Formula; Case; Method; Remark; Result
bare TiN(100) surface; "RuO4 adsorbed on a full inhibitor layer of acetic acid (bound by AcOH → C2H3O2* + ½ H2; 5.6 per nm²), less one molecule per cell,, 1.78 nm² of surface per supercell"; transition-state theory on rev-vdW-DF2//r²SCAN+rVV10; "not checked against measurements; its electronic state is in doubt; with estimated vibrations"; "Arrhenius activation energy of molecular desorption (250 °C) 4.26 eV; log10 of the rate constant of molecular desorption in s⁻¹ (150 °C) -33.0; log10 of the rate constant of molecular desorption in s⁻¹ (250 °C) -23.3; log10 of the rate constant of molecular desorption in s⁻¹ (350 °C) -16.7"
amorphous HfO2 with 6.7 OH per nm²; "ZrCl4 adsorbed on a full inhibitor layer of (dimethylamino)trimethylsilane (bound by SiMe3(NMe2) + H* → SiC3H9* + C2H7N; 2.5 per nm²), less one molecule per cell,, 1.19 nm² cell"; transition-state theory on ωB97M-V//r²SCAN+rVV10; "not checked against measurements; one patch of a glass that a learned potential made; with estimated vibrations"; "Arrhenius activation energy of molecular desorption (250 °C) 2.43 eV; log10 of the rate constant of molecular desorption in s⁻¹ (150 °C) -9.9; log10 of the rate constant of molecular desorption in s⁻¹ (250 °C) -4.4; log10 of the rate constant of molecular desorption in s⁻¹ (350 °C) -0.6"
a-Al2O3 slab with 7.2 surface OH per nm²; "bis(acetylacetonato)dioxomolybdenum adsorbed on a full inhibitor layer of (dimethylamino)trimethylsilane (bound by SiMe3(NMe2) + H* → SiC3H9* + C2H7N; 2.7 per nm²), 1.11 nm² of surface per supercell"; transition-state theory on ωB97M-V//r²SCAN+rVV10; "not checked against measurements; one patch of a glass that a learned potential made; the slab has a lower form; with estimated vibrations"; "Arrhenius activation energy of molecular desorption (250 °C) 0.87 eV; log10 of the rate constant of molecular desorption in s⁻¹ (150 °C) 8.1; log10 of the rate constant of molecular desorption in s⁻¹ (250 °C) 10.1; log10 of the rate constant of molecular desorption in s⁻¹ (350 °C) 11.5"
bare W(110); "MoCl5 adsorbed on a full inhibitor layer of butanethiol (bound by BuSH → C4H9S* + ½ H2; 6.1 per nm²), 1.48 nm² cell"; transition-state theory on optB88-vdW//r²SCAN+rVV10; "not checked against measurements; each molecule is taken to wait as the bound ion; the adsorbed precursor is ionized, so this holds only at about one per cell; with estimated vibrations"; "Arrhenius activation energy of molecular desorption (400 °C) 1.36 eV; log10 of the rate constant of molecular desorption in s⁻¹ (250 °C) 3.7; log10 of the rate constant of molecular desorption in s⁻¹ (400 °C) 6.6; log10 of the rate constant of molecular desorption in s⁻¹ (550 °C) 8.5"
a-SiO2 slab with 4.1 surface OH per nm²; bis(N,N'-diisopropylacetamidinato)cobalt adsorbed, 1.45 nm² of surface per supercell; transition-state theory on optB88-vdW//r²SCAN+rVV10; "not checked against measurements; one patch of a glass that a learned potential made; the slab has a lower form"; "Arrhenius activation energy of molecular desorption (250 °C) 1.77 eV; log10 of the rate constant of molecular desorption in s⁻¹ (150 °C) -0.1; log10 of the rate constant of molecular desorption in s⁻¹ (250 °C) 4.0; log10 of the rate constant of molecular desorption in s⁻¹ (350 °C) 6.7; log10 of the rate constant of molecular desorption in s⁻¹ (450 °C) 8.7"
pristine Ru(0001); "bis(ethylcyclopentadienyl)ruthenium adsorbed on a full inhibitor layer of benzenethiol (bound by PhSH → C6H5S* + ½ H2; 1.9 per nm²), less one molecule per cell,, 1.57 nm² of surface per supercell"; transition-state theory on optB88-vdW//r²SCAN+rVV10; "not checked against measurements; the inhibitors move aside, over an unknown barrier; with estimated vibrations"; "Arrhenius activation energy of molecular desorption (250 °C) 2.10 eV; log10 of the rate constant of molecular desorption in s⁻¹ (150 °C) -6.5; log10 of the rate constant of molecular desorption in s⁻¹ (250 °C) -1.7; log10 of the rate constant of molecular desorption in s⁻¹ (350 °C) 1.5"
pristine Mo(110); "MoCl5 adsorbed on a full inhibitor layer of benzoic acid (bound by PhCOOH → C7H5O2* + ½ H2; 2.0 per nm²), less one molecule per cell,, 1.54 nm² of surface per supercell"; transition-state theory on r²SCAN+rVV10; "not checked against measurements; the adsorbed precursor has a lower state, perhaps behind a barrier; with estimated vibrations"; "Arrhenius activation energy of molecular desorption (400 °C) 6.64 eV; log10 of the prefactor of molecular desorption in s⁻¹ (400 °C) 18.1; log10 of the rate constant of molecular desorption in s⁻¹ (250 °C) -46.0; log10 of the rate constant of molecular desorption in s⁻¹ (400 °C) -31.7; log10 of the rate constant of molecular desorption in s⁻¹ (550 °C) -22.6"